Calculated properties

Task: estimate the DFT-r2SCAN result for an O atom (bonded to 3 In and 1 Ga at 2.01 to 2.23 Å) in amorphous In-Ga-Zn-O (In:Ga:Zn = 2:1:2) (defect-free, melt-quenched sample 6) (remark: such values missed their lab check; a learned potential made the glass).
Answer: ¹⁷O NMR quadrupolar coupling parameter C_Q 1.86 MHz and electric-field-gradient (EFG) asymmetry η 0.73

Q: What does DFT-r2SCAN give for an O atom (bonded to 2 In and 1 Ga; 2.29 Å from the defect) at interstitial H (charge -1; as H on metal; nearest metals In at 1.8 Å, In at 2.0 Å, Ga at 2.8 Å, Ga at 2.8 Å and In at 3.2 Å) in amorphous oxide of In and Ga in the atomic ratio 1:5 (remark: such values missed their lab check; a learned potential made the glass; usually not the lowest form at this charge; includes a lasting rearrangement of the glass)?
A: The ¹⁷O NMR quadrupolar coupling parameter C_Q is 6.04 MHz and the electric-field-gradient (EFG) asymmetry η is 0.67.